sapphire (Al₂O₃), Cuᵢ, charge 0, spin 1/2, about C1 symmetry by PBEsol on HSE06 geometries (remark: this charge is never the stable one) => net spin on all the Al atoms 0.28 electrons, net spin on all the Cu atoms 0.20 electrons, net spin on all the O atoms 0.52 electrons
wurtzite AlN [P63mc], interstitial C, charge +3, spin 1/2, about C3v symmetry by HSE06 (remark: this charge is never the stable one; a lower, rearranged state exists) => net spin on all the Al atoms 0.11 electrons, net spin on all the C atoms 0.52 electrons, net spin on all the N atoms 0.38 electrons